[r²SCAN] H2O/2OH defect from one additional water molecule in reduced-density a-InGaZnO₄ (5.53 g/cm³), at a site beside a void where it rests at charge 0 as two hydroxyls, with O bonded to Zn at 1.96 Å, In at 2.22 Å, and O bonded to In at 2.23 Å, In at 2.23 Å, In at 2.57 Å (remark: a learned potential made the glass; not checked against measurements, and a related check on crystals missed; one site in one model; includes a lasting rearrangement of the glass): relative energy of the two-OH form (intact molecule taken as zero) = -0.34 eV